First-principles data

Crystal	Symmetry	Method	Result
D022 TaAl3	-	DFT-r2SCAN	average phonon frequency of the Ta atoms 148 cm⁻¹; average phonon frequency of the Al atoms 291 cm⁻¹
Ba7Sn(BO3)6	No. 148	DFT-r2SCAN	average phonon frequency of the Ba atoms 100 cm⁻¹; average phonon frequency of the Sn atoms 207 cm⁻¹; average phonon frequency of the B atoms 880 cm⁻¹; average phonon frequency of the O atoms 448 cm⁻¹
NaDyS2	R-3m	DFT-r2SCAN	average phonon frequency of the Na atoms 152 cm⁻¹; average phonon frequency of the Dy atoms 108 cm⁻¹; average phonon frequency of the S atoms 228 cm⁻¹
MgNiMn3O8	R-3m	r2SCAN+U	average phonon frequency of the Mg atoms 333 cm⁻¹; average phonon frequency of the Ni atoms 216 cm⁻¹; average phonon frequency of the Mn atoms 345 cm⁻¹; average phonon frequency of the O atoms 488 cm⁻¹
YAlTeO6	P-31c	DFT-r2SCAN	average phonon frequency of the Y atoms 172 cm⁻¹; average phonon frequency of the Al atoms 423 cm⁻¹; average phonon frequency of the Te atoms 269 cm⁻¹; average phonon frequency of the O atoms 486 cm⁻¹
Ba2MgSe3	No. 62	r2SCAN+rVV10	average phonon frequency of the Ba atoms 86 cm⁻¹; average phonon frequency of the Mg atoms 252 cm⁻¹; average phonon frequency of the Se atoms 121 cm⁻¹
Hf2(CN2)N2	No. 164	DFT-r2SCAN	average phonon frequency of the Hf atoms 158 cm⁻¹; average phonon frequency of the C atoms 853 cm⁻¹; average phonon frequency of the N atoms 572 cm⁻¹
KHC2O4	P21/c	r2SCAN+rVV10	average phonon frequency of the K atoms 129 cm⁻¹; average phonon frequency of the H atoms 1553 cm⁻¹; average phonon frequency of the C atoms 961 cm⁻¹; average phonon frequency of the O atoms 497 cm⁻¹